Q: What does r²SCAN+U give for Rb2KPuF6 (C2/m)?
A: The absolute value of the spin moment μS at the Pu site (SOC included) is 4.22 μB and the net spin magnetic moment including spin–orbit interaction is 4.86 μB per formula unit.

Q: What does r2SCAN give for K3LiP2O7 (C2221)?
A: The distance between the nearest phosphorus and oxygen atoms is 1.52 angstrom, the distance between the nearest lithium and oxygen atoms is 1.96 angstrom and the distance between the nearest potassium and oxygen atoms is 2.67 angstrom.

Task: estimate the r²SCAN+rVV10 shifted to the HSE06 gap result for Na3PrHo2Se6 (C2/m).
Answer: index of refraction at 589 nm for light polarized perpendicular to the ab-plane 2.41, real part of the refractive index for E ∥ a at 589 nm 2.60 and index of refraction for b-polarized light (589 nm) 2.60

Task: estimate the r2SCAN result for Ti3Ni4Bi4 (I-42m).
Answer: distance between the nearest titanium and nickel atoms 2.50 angstrom and distance between the nearest nickel and bismuth atoms 2.57 angstrom

Task: estimate the r2SCAN result for NiPt (P-6m2).
Answer: DOS at the Fermi level (SOC included) 1.15 per eV per atom and cohesive energy including spin-orbit coupling 4.88 eV/atom

Task: estimate the r²SCAN+rVV10 result for AsS (arsenic monosulfide) (C2/m).
Answer: electric field gradient (EFG) Vzz at arsenic nuclei -22.6 ×10²¹ V/m², As-site field-gradient asymmetry parameter 0.47, magnitude of CQ(As) 170 MHz, highest nuclear quadrupole resonance frequency of arsenic 88.1 MHz, electric field gradient (EFG) Vzz at sulfur nuclei -20.5 ×10²¹ V/m² and S-site field-gradient asymmetry parameter 0.37

Q: What does r2SCAN give for BaIrInSn (R3m)?
A: The interband contribution to ε2 at 0.5 eV is 21, the interband contribution to ε2 at 0.75 eV is 13, the interband contribution to ε2 at 1 eV is 21, the interband contribution to ε2 at 1.25 eV is 30, the interband contribution to ε2 at 1.5 eV is 19 and the interband contribution to ε2 at 2 eV is 11.

Q: What does HSE06 give for NaAgCu2Cl4 (I-42m)?
A: The theoretical minimum direct band gap is 2.61 eV and the theoretical Eg (with SOC) is 2.54 eV.

Q: What does r²SCAN+U+rVV10 give for NiTeO4 (Imma)?
A: The me* is 0.40 m_0.

Task: estimate the r2SCAN result for NiAlSi (Pnma).
Answer: mean atoms-in-molecules (AIM) charge on Ni -2.01 e, mean atoms-in-molecules (AIM) charge on Al 1.99 e and mean atoms-in-molecules (AIM) charge on Si 0.02 e

Q: What does r2SCAN give for VNi4P2 (P42/mnm)?
A: The mean atomic volume is 11.5 Å^3/atom.

Task: estimate the r2SCAN result for AgAl3 (P2/c).
Answer: mean atomic volume 16.4 Å^3/atom

Q: What does r2SCAN give for Ba2InRuO6 (Fm-3m)?
A: The electric field gradient (EFG) Vzz at oxygen nuclei is 9.71 ×10²¹ V/m², the O-site field-gradient asymmetry parameter is 0.00, the magnitude of CQ(O) is 6.01 MHz and the highest nuclear quadrupole resonance frequency of oxygen is 1.80 MHz.

Q: What does r²SCAN + SOC give for Ba2Zn(BO3)2 (C2/m)?
A: The r²SCAN bandgap including SOC is 4.51 eV.

Task: estimate the r²SCAN shifted to the HSE06 gap + SOC result for Rb2Pa2O5F2 (I4/mmm).
Answer: energy at which direct absorption first reaches 1 per micrometre 4.86 eV, theoretical absorption onset energy minus bandgap 0.77 eV, energy at which direct absorption first reaches 10 per micrometre 5.54 eV, coefficient of direct absorption for 589 nm light 0.00 per μm and theoretical maximum power conversion efficiency of a 0.5 μm thick solar cell from direct absorption 0.0 %

Q: What does r2SCAN give for HfRuIrGa (F-43m)?
A: The electron occupation of the 4s subshell per gallium atom is 1.1, the centre of gravity of the occupied Ga 4s states with respect to the Fermi energy is -8.06 eV, the electron occupation of the 4p subshell per gallium atom is 2.3 and the centre of gravity of the occupied Ga 4p states with respect to the Fermi energy is -4.50 eV.

Task: estimate the r2SCAN result for Sc4AgZn3 (P4/mmm).
Answer: formation energy from the elements -0.37 eV/atom

Q: What does r2SCAN give for Ca2Ru3O8 (C2/m)?
A: The bulk/shear modulus ratio is 2.86, the longitudinal speed of sound is 6.24 km s⁻¹, the S-wave velocity VS is 3.05 km s⁻¹, the mean sound velocity vm is 3.43 km s⁻¹, the T_Debye is 436 K and the amorphous limit of the lattice thermal conductivity is 1.3 W/m·K.

Task: estimate the r2SCAN result for Ba2Pt8P (Amm2).
Answer: σ_abs/V for a small spherical nanoparticle in water at λ = 400–700 nm 15 μm²/μm³ and σ_abs/V for a small spherical nanoparticle in water at λ = 700–1350 nm 4.8 μm²/μm³

Task: estimate the r2SCAN result for Mg3Pt2Sn (Pmc21).
Answer: unscreened Drude plasma energy 4.78 eV, minimum Drude plasma frequency over polarization directions 4.02 eV, lowest plasmon energy 15.24 eV, localised surface plasmon Q factor (−ε1/ε2) for 633 nm light 1.0, solar absorptance of an opaque sample 29 % and daylight transmission at 10 nm thickness 28 %

Q: What does r2SCAN give for MnPt2Au (P4/mmm)?
A: The density of states at the Fermi level is 0.40 per eV per atom.

Task: estimate the r2SCAN result for La2Au3Al4Ge (P-4m2).
Answer: La 5d partial density of states at the Fermi level per eV per La atom 0.59, La 4f partial density of states at the Fermi level per eV per La atom 0.079, Au 5d partial density of states at the Fermi level per eV per Au atom 0.067, Al 3p partial density of states at the Fermi level per eV per Al atom 0.28, Ge 4s partial density of states at the Fermi level per eV per Ge atom 0.059 and Ge 4p partial density of states at the Fermi level per eV per Ge atom 0.19

Task: estimate the r2SCAN result for TiVWAl (F-43m).
Answer: Ti 3d partial density of states at the Fermi level per eV per Ti atom 0.55, V 3d partial density of states at the Fermi level per eV per V atom 0.28, W 5d partial density of states at the Fermi level per eV per W atom 0.16 and Al 3p partial density of states at the Fermi level per eV per Al atom 0.046

Q: What does r2SCAN give for Ca3Cu6Zn2 (Im-3m)?
A: The magnitude of CQ(Cu) is 28.2 MHz, the highest nuclear quadrupole resonance frequency of copper is 14.1 MHz, the electric field gradient (EFG) Vzz at zinc nuclei is 6.89 ×10²¹ V/m², the Zn-site field-gradient asymmetry parameter is 0.00, the magnitude of CQ(Zn) is 20.3 MHz and the highest nuclear quadrupole resonance frequency of zinc is 6.10 MHz.

Task: estimate the r2SCAN result for HfCoNi2 (P4/mmm).
Answer: electron occupation of the 5d subshell per hafnium atom 3.3, centre of gravity of the occupied Hf 5d states with respect to the Fermi energy -3.22 eV, electron occupation of the 3d subshell per cobalt atom 7.9, centre of gravity of the occupied Co 3d states with respect to the Fermi energy -1.88 eV, electron occupation of the 3d subshell per nickel atom 8.8 and centre of gravity of the occupied Ni 3d states with respect to the Fermi energy -2.27 eV

Task: estimate the r2SCAN result for V3Au (Cmmm).
Answer: formation energy from the elements -0.01 eV/atom

Task: estimate the r2SCAN result for Y3GaOS (P2_1/m).
Answer: second-order elastic constant C46 2.2 GPa

Task: estimate the r²SCAN+rVV10 result for NbWS4 (Pm).
Answer: density of states at the Fermi level 0.36 per eV per atom

Q: What does r2SCAN give for K10PbHf3Mo12O48 (R-3)?
A: The average Bader volume per K atom is 20.9 Å^3, the average Bader volume per Pb atom is 21.2 Å^3, the average Bader volume per Hf atom is 9.9 Å^3, the average Bader volume per Mo atom is 11.0 Å^3 and the average Bader volume per O atom is 17.7 Å^3.

Q: What does r2SCAN give for YFeSb2 (P4/nmm)?
A: The intraband plasma frequency is 4.29 eV, the √⟨v_F²⟩ is 6.49 ×10⁵ m/s, the ρλ is 23.0 ×10⁻¹⁶ Ω m², the ωp,min is 1.57 eV, the largest principal value of ωp is 5.14 eV and the resistivity scaling figure of merit ρλ for the best axis is 16.8 ×10⁻¹⁶ Ω m².

Task: estimate the r²SCAN+U result for CuCr2O4H (P-6m2).
Answer: basal-plane hole effective mass 2.4 m_0

Q: What does r2SCAN give for Mg3Pt2Ag (Cmmm)?
A: The density of states at the Fermi level is 0.27 per eV per atom.